Simulation summary

C8H5BrO4 (space group P-1, No. 2) by r2SCAN+rVV10 -> average Bader volume per C atom 8.8 Å3, average Bader volume per H atom 4.0 Å3, average Bader volume per O atom 15.7 Å3, average Bader volume per Br atom 34.0 Å3
Ca2Pd3AuSn4 (space group P-4m2, No. 115) by DFT-r2SCAN -> average Bader volume per Ca atom 15.4 Å3, average Bader volume per Pd atom 24.5 Å3, average Bader volume per Au atom 26.3 Å3, average Bader volume per Sn atom 24.1 Å3
Mg2PdIn (space group P4/mmm) by DFT-r2SCAN -> average Bader volume per Mg atom 6.4 Å3, average Bader volume per Pd atom 30.2 Å3, average Bader volume per In atom 33.0 Å3
ordered Ga0.5Al0.5F3 (space group R-3, No. 148) by DFT-r2SCAN -> average Bader volume per Ga atom 6.3 Å3, average Bader volume per Al atom 3.0 Å3, average Bader volume per F atom 13.2 Å3
MgRh3Zn4 (space group P4/mmm) by DFT-r2SCAN -> average Bader volume per Mg atom 5.4 Å3, average Bader volume per Rh atom 18.1 Å3, average Bader volume per Zn atom 12.8 Å3
K2MnBr2F2 (space group I4/mmm) by r2SCAN+U -> average Bader volume per K atom 19.1 Å3, average Bader volume per Mn atom 11.0 Å3, average Bader volume per Br atom 38.2 Å3, average Bader volume per F atom 15.3 Å3
Na2Sc2TiS6 (space group C2/m, No. 12) by DFT-r2SCAN -> average Bader volume per Na atom 9.3 Å3, average Bader volume per Sc atom 9.9 Å3, average Bader volume per Ti atom 8.9 Å3, average Bader volume per S atom 30.5 Å3
CsVO2(NO3)2 (space group P2_12_12_1, No. 19) by DFT-r2SCAN -> average Bader volume per Cs atom 37.5 Å3, average Bader volume per V atom 7.0 Å3, average Bader volume per N atom 5.8 Å3, average Bader volume per O atom 16.1 Å3
AgMgVO4 (space group I-4, No. 82) by DFT-r2SCAN -> average Bader volume per Ag atom 21.8 Å3, average Bader volume per Mg atom 5.3 Å3, average Bader volume per V atom 7.3 Å3, average Bader volume per O atom 17.8 Å3
C19H14FNO2 (space group P-1, No. 2) by r2SCAN+rVV10 -> average Bader volume per C atom 10.3 Å3, average Bader volume per H atom 6.2 Å3, average Bader volume per O atom 17.9 Å3, average Bader volume per N atom 11.4 Å3, average Bader volume per F atom 16.1 Å3
NiTiTeO6 (space group P-31c, No. 163) by r2SCAN+U -> average Bader volume per Ni atom 9.6 Å3, average Bader volume per Ti atom 6.8 Å3, average Bader volume per Te atom 8.4 Å3, average Bader volume per O atom 12.3 Å3
K6NbP4 (space group P6_3mc, No. 186) by r2SCAN+rVV10 -> average Bader volume per K atom 23.6 Å3, average Bader volume per Nb atom 16.4 Å3, average Bader volume per P atom 45.5 Å3